Relaxed structures from a DFT study of Ru substituting for Al at the coincidence interface of NiAl(110) with O-terminated α-quartz SiO2(0001)

They can include metastable forms and reference structures, such as a clean host or a free molecule. Learned potentials proposed many of the starting structures, and made any amorphous part.

A periodic cell (Al91Ni92O96RuSi40), relaxed in r2SCAN with the first 54 atoms held:
320
Lattice="8.5906 0 0 0 20.2483 0 -0.2055 -1.1179 22.9978" pbc="T T T"
Al 0.323 1.729 0.011
Al 5.979 9.548 0.025
Al 0.394 13.598 -0.001
Ni 4.376 11.595 0.145
Ni 4.623 15.631 0.084
Ni 7.573 15.771 0.084
Al 6.074 5.73 0.183
Ni 1.766 19.882 0.2
Ni 4.412 19.917 0.238
Ni 7.407 20.069 0.189
Ni 7.306 3.6 0.286
Ni 2.131 4.267 0.263
Ni 1.568 7.398 0.301
Ni 7.726 11.599 0.334
Ni 4.506 3.777 0.377
Ni 7.671 7.635 0.387
Ni 3.167 9.546 0.438
Ni 1.755 11.624 0.533
O 2.204 10.683 20.132
Si 1.721 12.199 20.113
Si 6.151 -0.818 20.418
Si 1.805 7.101 20.401
Si 5.924 9.851 20.381
Si 6.051 14.707 20.443
Si 1.688 17.089 20.406
Si 5.831 4.633 20.533
Si 1.35 2.234 20.606
O 5.475 0.411 21.19
O 1.165 8.38 21.202
O 6.087 8.532 21.294
O 2.344 15.921 21.348
O 1.01 3.581 21.419
O 5.422 11.062 21.354
O 6.557 13.489 21.383
O 5.229 15.69 21.448
O 6.41 18.176 21.432
O 2.326 6.003 21.451
Al 2.36 9.73 21.535
O 0.728 17.831 21.503
O 6.87 3.853 21.569
O 1.46 12.817 21.64
O 1.416 0.973 21.668
O 4.889 5.296 21.715
Al -0.101 4.444 22.546
Al 3.287 5 22.596
Al 5.874 12.322 22.563
Al 5.809 16.915 22.613
Al 5.644 0.659 22.918
Al 0.334 8.46 22.94
Al 3.006 16.685 22.894
Al 0.069 16.781 22.876
Al 2.833 0.674 22.972
Al 2.891 12.56 22.989
Ni 1.487 14.754 22.977
Ni 4.7 13.731 1.827
Ni 4.662 17.79 1.836
Ni 7.374 17.813 1.766
Ni 7.427 13.738 1.917
Al 3.176 15.744 1.942
Ni 1.737 17.768 1.906
Ni 7.422 1.649 2.006
Al 0.364 3.655 2.034
Al 0.327 15.736 1.969
Al 6.059 15.759 1.978
Al 0.268 19.821 2.047
Ni 1.721 1.558 2.065
Ni 4.569 1.608 2.079
Ni 4.494 5.673 2.065
Ni 7.557 5.654 2.068
Al 6.008 7.649 2.085
Al 3.197 7.734 2.054
Ni 7.484 9.661 2.053
Al 6.049 11.709 2.069
Ni 1.756 13.707 2.096
Al 3.126 19.814 2.123
Al 6.004 19.863 2.062
Al 6.001 3.661 2.204
Ni 1.771 5.699 2.189
Ni 4.72 9.709 2.187
Al 3.118 3.592 2.253
Al 0.379 7.699 2.268
Ni 1.697 9.723 2.317
Al 0.284 11.715 2.321
Al 3.269 11.689 2.25
Al 0.267 17.767 3.919
Al 3.191 17.77 3.94
Al 6.037 13.741 4.05
Ni 1.753 15.75 3.954
Ni 7.456 15.744 4.006
Ni 4.626 15.767 3.982
Al 6.041 17.787 3.962
Al 0.279 1.593 4.091
Al 3.141 1.578 4.137
Al 6.037 1.596 4.113
Ni 7.494 3.624 4.112
Al 0.322 5.644 4.146
Al 6.029 5.635 4.106
Ni 7.449 7.644 4.101
Ni 4.597 7.651 4.072
Al 0.298 13.746 4.111
Al 3.221 13.746 4.077
Ni 1.686 19.803 4.074
Ni 4.604 19.805 4.064
Ni 7.458 19.812 4.069
Ni 1.685 3.611 4.18
Ni 4.592 3.611 4.177
Al 3.168 5.642 4.179
Ni 1.805 7.68 4.183
Al 0.296 9.697 4.223
Al 3.215 9.693 4.207
Al 6.066 9.685 4.152
Ni 1.78 11.716 4.243
Ni 4.664 11.711 4.218
Ni 7.426 11.73 4.231
Ni 1.724 17.794 5.883
Al 0.359 15.746 6.042
Al 3.143 15.755 6.031
Ni 4.578 17.795 5.999
Ni 7.489 17.757 5.984
Ni 4.603 1.608 6.142
Ni 7.481 5.652 6.137
Al 6.014 7.649 6.096
Ni 1.773 13.716 6.141
Al 6.037 15.755 6.051
Al 0.294 19.806 6.112
Al 3.139 19.822 6.078
Al 6.035 19.808 6.083
Ni 1.681 1.581 6.174
Ni 7.485 1.582 6.18
Al 0.3 3.626 6.21
Al 3.121 3.611 6.175
Al 6.071 3.601 6.184
Ni 4.62 5.591 6.173
Ni 1.715 5.66 6.194
Al 0.327 7.683 6.164
Al 3.202 7.66 6.194
Ni 1.767 9.713 6.244
Ni 4.636 9.693 6.217
Ni 7.453 9.695 6.166
Al 0.304 11.718 6.245
Al 3.212 11.713 6.228
Al 6.052 11.739 6.249
Ni 4.612 13.744 6.154
Ni 7.472 13.745 6.179
Ni 7.409 7.693 8.04
Ni 4.488 15.791 8.03
Ni 7.6 15.759 8.029
Al 0.361 17.771 7.953
Al 3.084 17.794 7.952
Al 6.037 17.759 7.971
Al 6.039 1.519 8.15
Al 3.146 1.583 8.104
Ni 4.537 3.598 8.147
Al 6.115 5.632 8.139
Ni 4.548 19.783 8.059
Ni 7.473 19.787 8.136
Al 0.292 1.572 8.233
Al 3.147 5.644 8.165
Al 0.264 5.698 8.227
Ni 4.659 7.633 8.166
Ni 1.78 7.689 8.213
Al 0.269 9.689 8.195
Al 3.217 9.661 8.232
Al 6.082 9.686 8.178
Al 0.383 13.728 8.159
Al 3.22 13.716 8.198
Al 5.963 13.833 8.236
Ni 1.728 19.831 8.22
Ni 1.712 3.638 8.31
Ni 7.549 3.592 8.257
Ni 1.803 11.701 8.28
Ni 4.636 11.697 8.275
Ni 7.416 11.795 8.333
Ni 1.79 15.704 8.283
Ni 6.077 15.844 9.844
Ni 4.543 17.751 9.762
Ni 7.489 17.82 9.795
Ni 7.496 13.824 9.941
Ni 4.554 1.548 9.995
Ni 4.68 5.624 9.954
Ni 1.716 5.695 10.044
Ni 1.668 9.654 10.048
Ni 1.687 17.802 9.954
Ni 1.834 1.576 10.058
Ni 7.393 1.614 10.133
Al 5.963 3.534 10.072
Ni 0.134 7.607 10.068
Ni 4.76 9.663 10.052
Ni 7.448 9.684 10.104
Ni 1.816 13.644 10.114
Ni 7.433 5.427 10.179
Ru 6.133 7.612 10.191
Ni 5.927 19.709 10.172
Al 0.144 -0.397 10.342
Al 0.315 11.773 10.33
Al 3.297 15.808 10.349
Al 0.256 15.855 10.317
Al 3.295 7.662 10.404
Al 3.262 11.581 10.355
Al 3.293 19.732 10.449
Al 3.239 3.649 10.48
Al 6.048 11.797 10.56
Al 0.42 3.542 10.655
O 4.569 12.348 11.631
O 7.645 11.33 11.703
O 3.155 14.539 11.65
Al 6.007 17.509 11.657
O 0.2 15.336 12.024
Al 5.542 0.88 12.089
O 3.653 4.154 12.246
O 2.764 7.934 12.244
Al 0.927 8.005 12.174
Al 1.365 18.353 12.179
O 0.321 -0.439 12.318
Al 5.281 5.404 12.272
O 7.082 5.566 12.297
O 0.67 4.17 12.352
O 2.917 19.199 12.534
O 7.114 1.433 12.646
Si 3.945 13.514 12.651
O 4.62 17.168 12.694
O 7.239 17.378 12.886
O 0.503 9.433 13.049
O 4.46 1.731 13.149
O 4.991 6.852 13.149
Si 8.358 5.179 13.193
Si 8.169 10.724 13.167
Si 8.211 16.18 13.236
Si 8.283 0.644 13.384
Si 4.029 18.429 13.437
Si 4.017 3.189 13.509
Si 3.824 7.841 13.506
O 5.13 14.281 13.472
O 0.625 6.611 13.685
O 2.961 12.721 13.704
O 0.995 17.231 13.682
O 5.239 19.519 13.729
O 0.411 11.953 13.832
O 0.799 1.68 13.933
O 5.298 4.192 13.946
O 4.422 9.281 13.951
O 6.836 10.367 13.984
O 7.562 15.186 14.347
O 7.795 4.606 14.617
O 7.655 -0.173 14.657
O 2.926 3.099 14.691
O 2.981 7.212 14.737
Si 1.768 12.182 14.691
Si 6.085 14.597 14.76
O 3.298 17.936 14.802
Si 5.708 9.652 14.867
Si 6.159 -0.587 15.096
Si 1.459 6.953 15.148
Si 1.82 17.39 15.136
Si 1.735 2.103 15.173
Si 6.315 4.405 15.232
O 2.048 10.776 15.468
O 6.246 13.196 15.542
O 6.269 8.307 15.585
O 1.726 15.919 15.704
O 2.23 0.709 15.823
O 0.941 8.32 15.836
O 1.516 13.306 15.825
O 5.439 15.692 15.771
O 6.128 18.257 15.852
O 5.466 0.56 15.984
O 5.832 5.703 16.04
O 5.285 10.726 15.985
O 6.224 3.085 16.123
O 1.421 5.665 16.103
O 1.151 18.495 16.085
O 0.981 2.988 16.302
Si 1.549 9.671 16.557
Si 5.729 12.128 16.643
Si 6.05 7.167 16.705
Si 1.577 14.652 16.694
Si 5.753 16.957 16.737
Si 1.713 -0.424 16.853
Si 5.674 1.819 16.963
Si 1.244 4.378 17.084
O 2.832 9.258 17.44
O 4.399 12.645 17.388
O 0.367 10.259 17.491
O 0.205 14.777 17.541
O 4.254 2.204 17.631
O 7.386 7.073 17.622
O 4.758 7.493 17.604
O 2.885 14.732 17.631
O 4.406 17.213 17.606
O 0.468 0.131 17.692
O 6.928 11.927 17.685
O 7.056 16.721 17.667
O 2.985 -0.809 17.752
O -0.111 4.649 17.934
O 2.58 4.228 18.019
O 6.756 1.433 18.074
Si 3.864 8.545 18.448
Si 3.847 13.727 18.443
Si 8.054 11.136 18.514
Si 8.145 15.892 18.523
Si 3.873 18.39 18.596
Si 3.601 3.176 18.743
Si 7.952 5.992 18.681
Si 8.041 0.762 18.763
O 0.806 16.751 19.087
O 4.819 9.605 19.199
O 0.371 12.281 19.233
O 5.112 14.412 19.158
O 5.21 19.066 19.155
O 0.651 6.57 19.428
O 0.18 1.962 19.547
O 4.846 3.885 19.507
O 3.051 7.692 19.562
O 7.332 10.213 19.629
O 2.93 13.096 19.585
O 6.744 5.646 19.692
O 7.592 -0.4 19.781
O 2.765 2.325 19.829
O 7.417 15.317 19.832
O 2.962 17.907 19.833

A periodic cell (Al91Ni92O96RuSi40), relaxed in r2SCAN with the first 54 atoms held:
320
Lattice="8.5906 0 0 0 20.2483 0 -0.2055 -1.1179 22.9978" pbc="T T T"
Al 0.323 1.729 0.011
Al 5.979 9.548 0.025
Al 0.394 13.598 -0.001
Ni 4.376 11.595 0.145
Ni 4.623 15.631 0.084
Ni 7.573 15.771 0.084
Al 6.074 5.73 0.183
Ni 1.766 19.882 0.2
Ni 4.412 19.917 0.238
Ni 7.407 20.069 0.189
Ni 7.306 3.6 0.286
Ni 2.131 4.267 0.263
Ni 1.568 7.398 0.301
Ni 7.726 11.599 0.334
Ni 4.506 3.777 0.377
Ni 7.671 7.635 0.387
Ni 3.167 9.546 0.438
Ni 1.755 11.624 0.533
O 2.204 10.683 20.132
Si 1.721 12.199 20.113
Si 6.151 -0.818 20.418
Si 1.805 7.101 20.401
Si 5.924 9.851 20.381
Si 6.051 14.707 20.443
Si 1.688 17.089 20.406
Si 5.831 4.633 20.533
Si 1.35 2.234 20.606
O 5.475 0.411 21.19
O 1.165 8.38 21.202
O 6.087 8.532 21.294
O 2.344 15.921 21.348
O 1.01 3.581 21.419
O 5.422 11.062 21.354
O 6.557 13.489 21.383
O 5.229 15.69 21.448
O 6.41 18.176 21.432
O 2.326 6.003 21.451
Al 2.36 9.73 21.535
O 0.728 17.831 21.503
O 6.87 3.853 21.569
O 1.46 12.817 21.64
O 1.416 0.973 21.668
O 4.889 5.296 21.715
Al -0.101 4.444 22.546
Al 3.287 5 22.596
Al 5.874 12.322 22.563
Al 5.809 16.915 22.613
Al 5.644 0.659 22.918
Al 0.334 8.46 22.94
Al 3.006 16.685 22.894
Al 0.069 16.781 22.876
Al 2.833 0.674 22.972
Al 2.891 12.56 22.989
Ni 1.487 14.754 22.977
Ni 4.7 13.734 1.827
Ni 4.665 17.791 1.83
Ni 7.37 17.814 1.759
Ni 7.427 13.741 1.93
Al 3.183 15.747 1.946
Ni 1.742 17.771 1.906
Ni 7.421 1.65 2.01
Al 0.366 3.655 2.032
Al 0.324 15.737 1.971
Al 6.058 15.761 1.983
Al 0.263 19.823 2.047
Ni 1.721 1.554 2.065
Ni 4.573 1.609 2.08
Ni 4.498 5.672 2.068
Ni 7.559 5.652 2.066
Al 3.201 7.736 2.055
Al 6.01 7.651 2.084
Ni 7.482 9.665 2.061
Al 6.047 11.712 2.066
Ni 1.76 13.712 2.095
Al 3.135 19.817 2.13
Al 6.004 19.863 2.065
Al 3.116 3.592 2.25
Al 6.003 3.663 2.201
Ni 1.769 5.703 2.182
Ni 4.722 9.711 2.192
Al 3.269 11.691 2.249
Al 0.374 7.702 2.266
Ni 1.693 9.724 2.313
Al 0.286 11.721 2.318
Ni 1.759 15.752 3.945
Al 0.264 17.769 3.897
Al 3.201 17.777 3.937
Ni 7.441 15.746 4.024
Ni 4.639 15.769 4.01
Al 6.038 17.791 3.965
Al 0.28 1.597 4.09
Al 3.145 1.585 4.135
Al 6.043 1.596 4.117
Ni 7.496 3.626 4.11
Al 0.322 5.648 4.144
Al 6.037 5.641 4.105
Ni 4.609 7.655 4.079
Ni 7.446 7.652 4.106
Al 3.224 13.749 4.078
Al 0.298 13.752 4.11
Al 6.033 13.754 4.06
Ni 1.68 19.814 4.061
Ni 4.628 19.82 4.092
Ni 7.444 19.821 4.085
Ni 1.684 3.615 4.178
Ni 4.597 3.616 4.165
Al 3.166 5.645 4.166
Ni 1.802 7.684 4.169
Al 0.292 9.704 4.218
Al 3.215 9.699 4.201
Al 6.069 9.688 4.161
Ni 1.779 11.722 4.241
Ni 4.668 11.714 4.211
Ni 7.422 11.744 4.214
Ni 1.713 17.801 5.846
Ni 7.532 17.743 5.933
Al 0.371 15.738 6.03
Al 3.14 15.757 6.028
Ni 4.547 17.811 5.995
Ni 4.633 1.61 6.128
Ni 4.617 5.616 6.148
Ni 7.489 5.658 6.135
Al 6.035 7.656 6.129
Ni 1.774 13.709 6.144
Ni 4.63 13.764 6.148
Al 0.294 19.825 6.11
Al 3.128 19.842 6.062
Ni 1.676 1.605 6.169
Ni 7.475 1.587 6.175
Al 0.298 3.636 6.212
Al 3.135 3.616 6.162
Al 6.073 3.611 6.176
Ni 1.718 5.666 6.186
Al 0.316 7.685 6.159
Al 3.201 7.669 6.156
Ni 1.752 9.721 6.223
Ni 4.641 9.689 6.218
Ni 7.464 9.7 6.178
Al 0.296 11.727 6.238
Al 3.219 11.722 6.217
Al 6.052 11.747 6.242
Ni 7.45 13.76 6.166
Al 6.036 15.827 6.161
Al 6.057 19.75 6.182
Al 0.353 17.794 7.908
Al 3.046 17.804 7.896
Al 3.158 1.593 8.084
Ni 4.555 3.6 8.139
Al 3.169 5.645 8.142
Al 6.088 5.63 8.107
Ni 1.793 7.691 8.135
Ni 7.443 7.682 8.123
Ni 4.413 15.813 8.082
Ni 7.696 15.757 8.066
Ru 6.085 17.787 8.1
Ni 4.465 19.777 8.076
Ni 1.723 -0.387 8.201
Al 6.043 1.508 8.161
Al 0.302 1.622 8.245
Al 0.283 5.691 8.227
Ni 4.614 7.659 8.154
Al 0.289 9.7 8.199
Al 3.201 9.684 8.194
Al 6.073 9.704 8.17
Al 0.37 13.707 8.155
Al 3.218 13.719 8.192
Al 5.961 13.864 8.246
Ni 7.578 19.846 8.222
Ni 1.735 3.639 8.294
Ni 7.538 3.615 8.269
Ni 1.806 11.722 8.258
Ni 4.642 11.713 8.272
Ni 7.392 11.78 8.346
Ni 1.774 15.69 8.264
Ni 6.098 15.934 9.769
Ni 4.362 17.741 9.764
Ni 7.721 17.877 9.873
Ni 4.552 1.582 9.997
Ni 1.779 5.665 10.023
Ni 4.672 5.706 9.964
Ni 4.686 9.648 10.026
Ni 1.721 9.702 10.05
Ni 7.49 13.809 9.954
Ni 1.703 17.797 9.951
Ni 1.875 1.621 10.055
Al 5.968 3.607 10.075
Ni 7.398 5.597 10.144
Ni 0.319 7.636 10.058
Ni 7.449 9.613 10.093
Ni 1.794 13.631 10.107
Ni 5.891 19.657 10.101
Ni 7.368 1.65 10.162
Al 6.094 7.667 10.224
Al 0.304 11.738 10.319
Al 0.29 15.822 10.325
Al 0.244 -0.292 10.356
Al 3.15 7.679 10.419
Al 3.257 11.606 10.352
Al 3.246 15.779 10.371
Al 3.263 -0.484 10.461
Al 3.254 3.69 10.495
Al 0.402 3.598 10.602
Al 6.043 11.752 10.572
O 4.564 12.336 11.637
Al 6.006 17.558 11.566
O 7.636 11.299 11.698
O 3.138 14.518 11.669
O 0.18 15.295 12.025
Al 5.52 0.867 12.062
Al 0.94 8.033 12.204
Al 1.313 18.344 12.165
O 0.331 -0.407 12.316
O 3.641 4.142 12.269
O 0.647 4.184 12.31
Al 5.264 5.391 12.287
O 7.072 5.586 12.301
O 2.767 7.951 12.293
O 2.879 19.172 12.538
O 7.109 1.426 12.578
O 4.636 17.174 12.617
Si 3.935 13.495 12.663
O 7.239 17.386 12.801
O 0.469 9.426 13.099
O 4.473 1.718 13.159
Si 8.351 5.183 13.181
O 4.986 6.843 13.167
Si 8.149 10.726 13.18
Si 8.181 16.176 13.207
Si 8.265 0.664 13.372
Si 4.016 18.397 13.402
Si 4.017 3.173 13.521
Si 3.824 7.828 13.545
O 5.109 14.275 13.484
O 0.627 6.603 13.693
O 2.954 12.701 13.715
O 0.964 17.219 13.664
O 5.211 19.498 13.72
O 0.397 11.958 13.831
O 0.757 1.711 13.945
O 5.296 4.182 13.954
O 4.415 9.268 13.993
O 6.806 10.396 13.992
O 7.524 15.215 14.337
O 7.62 -0.16 14.629
O 7.799 4.586 14.602
O 2.92 3.082 14.698
Si 1.755 12.17 14.695
O 2.983 7.186 14.771
Si 6.067 14.596 14.766
O 3.303 17.857 14.76
Si 5.707 9.654 14.89
Si 6.131 -0.593 15.083
Si 1.812 17.362 15.11
Si 1.718 2.101 15.178
Si 6.323 4.397 15.231
Si 1.453 6.937 15.161
O 2.032 10.76 15.465
O 6.248 13.194 15.543
O 6.29 8.311 15.593
O 1.697 15.896 15.685
O 2.213 0.696 15.804
O 0.936 8.305 15.848
O 1.507 13.287 15.838
O 5.423 15.684 15.785
O 6.125 18.25 15.839
O 5.448 0.553 15.98
O 5.85 5.701 16.038
O 5.287 10.722 16.015
O 6.227 3.077 16.123
O 1.403 5.65 16.115
O 1.165 18.483 16.056
O 0.979 2.975 16.323
Si 1.541 9.659 16.561
Si 6.059 7.166 16.706
Si 5.73 12.134 16.651
Si 1.565 14.642 16.693
Si 5.75 16.956 16.737
Si 1.71 -0.439 16.838
Si 5.672 1.81 16.96
Si 1.239 4.368 17.1
O 2.829 9.256 17.442
O 4.398 12.657 17.387
O 0.36 10.256 17.492
O 0.197 14.773 17.544
O 4.255 2.2 17.634
O 7.391 7.069 17.627
O 4.762 7.494 17.599
O 2.876 14.736 17.628
O 4.406 17.216 17.609
O 2.984 -0.814 17.739
O 0.462 0.105 17.682
O 6.929 11.939 17.695
O 7.057 16.725 17.664
O 2.58 4.224 18.027
O -0.115 4.638 17.953
O 6.76 1.42 18.064
Si 3.865 8.542 18.446
Si 3.842 13.735 18.442
Si 8.053 11.137 18.516
Si 8.142 15.894 18.523
Si 3.87 18.393 18.595
Si 3.604 3.172 18.747
Si 7.952 5.989 18.688
Si 8.045 0.751 18.756
O 0.806 16.75 19.087
O 4.819 9.603 19.199
O 0.372 12.281 19.233
O 5.108 14.419 19.159
O 5.207 19.071 19.155
O 0.652 6.567 19.43
O 0.191 1.951 19.535
O 4.851 3.883 19.505
O 3.052 7.687 19.56
O 7.331 10.213 19.63
O 2.927 13.099 19.583
O 6.742 5.652 19.698
O 7.592 -0.403 19.781
O 2.77 2.324 19.837
O 7.415 15.32 19.833
O 2.958 17.912 19.831

A periodic cell (Al91Ni92O96RuSi40), relaxed in r2SCAN with the first 54 atoms held:
320
Lattice="8.5906 0 0 0 20.2483 0 -0.2055 -1.1179 22.9978" pbc="T T T"
Al 0.323 1.729 0.011
Al 5.979 9.548 0.025
Al 0.394 13.598 -0.001
Ni 4.376 11.595 0.145
Ni 4.623 15.631 0.084
Ni 7.573 15.771 0.084
Al 6.074 5.73 0.183
Ni 1.766 19.882 0.2
Ni 4.412 19.917 0.238
Ni 7.407 20.069 0.189
Ni 7.306 3.6 0.286
Ni 2.131 4.267 0.263
Ni 1.568 7.398 0.301
Ni 7.726 11.599 0.334
Ni 4.506 3.777 0.377
Ni 7.671 7.635 0.387
Ni 3.167 9.546 0.438
Ni 1.755 11.624 0.533
O 2.204 10.683 20.132
Si 1.721 12.199 20.113
Si 6.151 -0.818 20.418
Si 1.805 7.101 20.401
Si 5.924 9.851 20.381
Si 6.051 14.707 20.443
Si 1.688 17.089 20.406
Si 5.831 4.633 20.533
Si 1.35 2.234 20.606
O 5.475 0.411 21.19
O 1.165 8.38 21.202
O 6.087 8.532 21.294
O 2.344 15.921 21.348
O 1.01 3.581 21.419
O 5.422 11.062 21.354
O 6.557 13.489 21.383
O 5.229 15.69 21.448
O 6.41 18.176 21.432
O 2.326 6.003 21.451
Al 2.36 9.73 21.535
O 0.728 17.831 21.503
O 6.87 3.853 21.569
O 1.46 12.817 21.64
O 1.416 0.973 21.668
O 4.889 5.296 21.715
Al -0.101 4.444 22.546
Al 3.287 5 22.596
Al 5.874 12.322 22.563
Al 5.809 16.915 22.613
Al 5.644 0.659 22.918
Al 0.334 8.46 22.94
Al 3.006 16.685 22.894
Al 0.069 16.781 22.876
Al 2.833 0.674 22.972
Al 2.891 12.56 22.989
Ni 1.487 14.754 22.977
Ni 4.699 13.728 1.829
Ni 4.661 17.788 1.837
Ni 7.373 17.811 1.771
Ni 7.427 13.738 1.919
Al 3.176 15.74 1.945
Ni 1.738 17.767 1.905
Ni 7.423 1.647 2.009
Al 0.363 3.651 2.036
Al 3.197 7.731 2.048
Ni 7.485 9.661 2.046
Al 0.328 15.734 1.969
Al 6.057 15.757 1.981
Al 0.268 19.817 2.047
Ni 1.721 1.555 2.067
Ni 4.568 1.603 2.077
Ni 7.554 5.649 2.071
Ni 4.498 5.67 2.067
Al 6.014 7.646 2.081
Al 6.053 11.709 2.072
Ni 1.755 13.704 2.101
Al 3.125 19.809 2.124
Al 6.003 19.859 2.062
Al 6.001 3.654 2.205
Ni 1.768 5.699 2.184
Ni 4.723 9.708 2.178
Al 3.117 3.588 2.252
Al 0.371 7.691 2.264
Ni 1.682 9.72 2.305
Al 0.28 11.718 2.321
Al 3.264 11.687 2.253
Al 0.268 17.762 3.919
Al 3.188 17.761 3.943
Ni 1.748 15.74 3.958
Ni 7.458 15.741 4.006
Ni 4.622 15.755 3.992
Al 6.037 17.777 3.965
Al 0.28 1.582 4.095
Al 3.142 1.573 4.141
Al 6.035 1.588 4.115
Ni 7.496 3.613 4.119
Al 0.321 5.638 4.146
Al 6.035 5.624 4.106
Ni 4.607 7.638 4.055
Ni 7.455 7.634 4.112
Al 6.07 9.678 4.131
Al 0.297 13.739 4.12
Al 3.212 13.734 4.088
Al 6.04 13.737 4.053
Ni 1.688 19.798 4.075
Ni 4.601 19.794 4.067
Ni 7.455 19.801 4.065
Ni 1.682 3.599 4.18
Ni 4.59 3.603 4.175
Al 3.162 5.631 4.164
Ni 1.788 7.669 4.169
Al 0.289 9.687 4.218
Al 3.216 9.687 4.175
Ni 4.672 11.709 4.208
Ni 7.446 11.732 4.247
Ni 1.748 11.706 4.256
Ni 1.72 17.784 5.883
Al 0.355 15.737 6.049
Al 3.131 15.744 6.037
Ni 4.574 17.785 6.004
Ni 7.489 17.753 5.984
Ni 4.606 1.606 6.149
Ni 7.502 5.638 6.136
Al 3.212 7.639 6.133
Al 6.017 7.616 6.105
Ni 7.409 9.631 6.116
Ni 4.617 13.747 6.15
Al 6.043 15.749 6.057
Al 0.294 19.802 6.111
Al 3.137 19.817 6.083
Al 6.032 19.805 6.084
Ni 1.681 1.576 6.186
Ni 7.483 1.572 6.182
Al 0.303 3.617 6.217
Al 3.118 3.604 6.175
Al 6.074 3.594 6.182
Ni 4.604 5.581 6.152
Ni 1.707 5.658 6.176
Al 0.318 7.714 6.221
Ni 1.814 9.674 6.168
Ni 4.643 9.667 6.168
Al 3.217 11.714 6.208
Al 6.051 11.734 6.245
Ni 1.74 13.689 6.159
Ni 7.486 13.726 6.184
Al 0.29 11.634 6.35
Ni 4.481 15.798 8.029
Ni 7.606 15.759 8.041
Al 0.359 17.778 7.954
Al 3.078 17.796 7.954
Al 6.034 17.76 7.973
Al 3.15 1.587 8.114
Ni 4.542 3.608 8.15
Al 6.084 5.608 8.106
Ni 4.611 7.636 8.13
Ni 1.86 7.694 8.135
Ni 7.37 7.653 8.119
Al 3.219 9.68 8.134
Al 6.074 9.698 8.12
Ni 4.549 19.789 8.058
Ni 7.47 19.796 8.131
Al 6.043 1.534 8.161
Al 0.285 1.584 8.246
Al 3.153 5.634 8.155
Al 0.287 5.722 8.218
Ru 0.265 9.745 8.248
Al 0.362 13.688 8.187
Al 3.214 13.746 8.197
Ni 1.722 19.843 8.228
Ni 1.714 3.642 8.317
Ni 7.564 3.622 8.283
Ni 1.926 11.725 8.311
Ni 4.625 11.73 8.263
Al 5.961 13.86 8.252
Ni 1.77 15.704 8.285
Ni 7.249 11.814 8.437
Ni 6.069 15.87 9.843
Ni 4.535 17.772 9.766
Ni 7.484 17.842 9.796
Ni 4.565 1.6 10.002
Ni 1.732 5.71 10.04
Ni 4.673 5.697 9.964
Ni 0.331 7.792 9.978
Ni 1.894 9.737 10.034
Ni 4.664 9.667 10.017
Ni 7.499 13.849 9.973
Ni 1.686 17.822 9.956
Ni 1.835 1.599 10.064
Al 5.98 3.624 10.078
Ni 7.436 5.647 10.141
Ni 7.242 9.611 10.096
Ni 1.796 13.645 10.124
Ni 7.372 1.658 10.152
Al 6.036 7.657 10.235
Al 0.292 11.675 10.234
Ni 5.924 19.738 10.171
Al 0.129 -0.374 10.345
Al 0.258 15.884 10.316
Al 3.297 -0.483 10.431
Al 3.18 7.692 10.423
Al 3.303 11.645 10.39
Al 3.288 15.82 10.353
Al 3.242 3.692 10.491
Al 0.394 3.603 10.609
Al 6.057 11.731 10.642
O 7.678 11.36 11.707
O 4.596 12.382 11.657
O 3.156 14.553 11.663
Al 6.01 17.53 11.658
O 0.18 15.337 12.014
Al 5.54 0.888 12.093
Al 0.95 8.008 12.173
Al 1.367 18.373 12.178
O 0.317 -0.42 12.313
O 0.643 4.18 12.317
O 3.624 4.15 12.267
Al 5.266 5.391 12.288
O 7.075 5.593 12.293
O 2.769 7.918 12.294
O 2.911 19.216 12.548
O 7.112 1.451 12.644
Si 3.951 13.542 12.672
O 4.616 17.184 12.684
O 7.237 17.388 12.891
O 0.483 9.426 13.036
O 4.449 1.726 13.152
Si 8.349 5.185 13.18
O 4.994 6.839 13.174
Si 8.176 10.733 13.164
Si 8.211 16.188 13.233
Si 8.281 0.661 13.383
Si 4.026 18.439 13.438
Si 4.007 3.183 13.518
Si 3.829 7.824 13.545
O 5.134 14.311 13.488
O 0.628 6.609 13.682
O 2.972 12.737 13.72
O 0.998 17.234 13.675
O 5.242 19.524 13.732
O 0.426 11.946 13.845
O 0.799 1.695 13.934
O 5.296 4.184 13.945
O 4.425 9.268 13.98
O 6.831 10.384 13.971
O 7.573 15.198 14.354
O 7.794 4.597 14.601
O 7.656 -0.16 14.655
O 2.928 3.094 14.713
Si 1.78 12.183 14.703
O 2.987 7.191 14.775
Si 6.097 14.611 14.773
O 3.302 17.934 14.803
Si 5.721 9.659 14.871
Si 6.161 -0.578 15.097
Si 1.824 17.387 15.132
Si 1.731 2.102 15.182
Si 6.317 4.407 15.227
Si 1.453 6.948 15.153
O 2.064 10.775 15.475
O 6.256 13.206 15.545
O 6.295 8.321 15.593
O 1.732 15.912 15.693
O 2.22 0.702 15.821
O 0.939 8.324 15.829
O 1.519 13.301 15.84
O 5.451 15.703 15.785
O 6.135 18.269 15.859
O 5.467 0.571 15.982
O 5.842 5.713 16.028
O 5.296 10.736 15.987
O 6.226 3.095 16.13
O 1.393 5.662 16.111
O 1.152 18.486 16.085
O 0.975 2.982 16.313
Si 1.55 9.669 16.557
Si 5.734 12.139 16.644
Si 6.06 7.173 16.703
Si 1.575 14.656 16.695
Si 5.756 16.972 16.746
Si 1.705 -0.43 16.853
Si 5.674 1.827 16.965
Si 1.236 4.375 17.091
O 2.828 9.251 17.444
O 4.4 12.659 17.381
O 0.366 10.263 17.486
O 0.198 14.79 17.533
O 4.251 2.208 17.631
O 7.392 7.07 17.624
O 4.765 7.497 17.6
O 2.878 14.74 17.64
O 4.403 17.223 17.606
O 0.455 0.125 17.685
O 6.928 11.936 17.692
O 7.055 16.74 17.683
O 2.976 -0.806 17.758
O -0.117 4.64 17.949
O 2.577 4.23 18.021
O 6.752 1.437 18.078
Si 3.866 8.542 18.448
Si 3.845 13.732 18.443
Si 8.054 11.138 18.513
Si 8.143 15.898 18.526
Si 3.869 18.396 18.599
Si 3.599 3.179 18.744
Si 7.952 5.99 18.686
Si 8.038 0.761 18.762
O 0.807 16.752 19.087
O 4.818 9.604 19.2
O 0.372 12.282 19.233
O 5.111 14.415 19.158
O 5.208 19.071 19.155
O 0.652 6.569 19.429
O 0.184 1.958 19.544
O 4.847 3.887 19.505
O 3.054 7.687 19.562
O 7.331 10.213 19.627
O 2.932 13.093 19.583
O 6.742 5.652 19.698
O 7.591 -0.399 19.782
O 2.766 2.327 19.831
O 7.418 15.315 19.833
O 2.962 17.909 19.837
